Simulation summary

Formula & System & Method & Remark & Electric quadrupole coupling constant C_Q of the O-17 nucleus [MHz] & Asymmetry ηQ of the quadrupole coupling tensor \\
\hline
amorphous InGaZnO4 generated with a cooling rate of 270 K/ps & O atom (bonded to 1 In, 2 Ga and 1 Zn; 2.40 Å from the defect) at an O vacancy (charge +2; the missing O was bonded to 1 Ga and 2 Zn; nearest metals Ga at 2.0 Å, Ga at 3.0 Å, Zn at 3.0 Å, Zn at 3.0 Å and Ga at 3.1 Å) & r²SCAN & such values missed their lab check; a learned potential made the glass; includes a lasting rearrangement of the glass & -4.02 & 0.80 \\